Simulation summary

Formula	Symmetry	Case	Method	Result
BiMo2O7	Pnma, #62	-	r2SCAN+rVV10	net magnetization 0.00 Bohr magnetons per atom
Fe2CuAl2	I4/mmm, #139	j: 0.6, double counting: fixed, bands: pbesol, kelvin: 600	PBEsol+DMFT at 600 K with J = 0.6 eV and a fixed double counting, paramagnetic	band gap of the paramagnetic state from DMFT 0.0 eV; DMFT mass enhancement 2.36; linear specific-heat coefficient γ (DMFT, per f.u.) 57.0 mJ/(mol K²); largest screened local moment along one axis from paramagnetic DMFT 1.02 μ_B; maximum DMFT instantaneous local moment √⟨m_z²⟩ 1.91 μ_B
Ru2IrO5	C2/m, #12	-	DFT (r2SCAN)	E_form -0.99 eV atom⁻¹
GeN	P2_1/m, #11	-	DFT (r2SCAN)	mass per unit volume 5.26 g/cm³; ΔE vs. competing phases 73 meV per atom; cohesive energy per atom 4.40 eV atom⁻¹; electronic DOS g(EF) 0.06 per eV per atom